Computed values

formula & space group & system & method & remark & result \\
\hline
dihafnium silicide & I4/mcm & off-stoichiometric, +0.2 at.% Si & RPBE + dilute-defect thermodynamics & the same calculation in r2SCAN missed its lab check on diffusion in compounds & effective diffusion activation energy, Hf vacancy mechanism, c direction, 300 °C, including vacancy formation and migration 4.54 eV; effective diffusion activation energy, Si vacancy mechanism, c direction, 300 °C, including vacancy formation and migration 5.62 eV; Arrhenius activation energy of D$_c$ for the Hf antisite-vacancy pair at 300 °C, including defect formation and migration 11.70 eV; Arrhenius activation energy of D$_c$ for the Si antisite-vacancy pair at 300 °C, including defect formation and migration 3.88 eV; Q$_{2V}$,eff (∥ c, 300 °C), E$_f$,2V + E$_m$,2V 7.26 eV; E$_a$,eff for Si_i-mediated diffusion along [001] at 300 °C (formation + migration) 3.13 eV \\
hafnium disilicide & Cmcm & off-stoichiometric, +0.2 at.% Hf & RPBE + dilute-defect thermodynamics & the same calculation in r2SCAN missed its lab check on diffusion in compounds; a lower path may exist & E$_a$,eff(V_Hf, ∥b, 300 °C), formation + migration 7.58 eV; sum of effective formation and migration energies for Hf interstitial diffusion along b at 300 °C 8.57 eV \\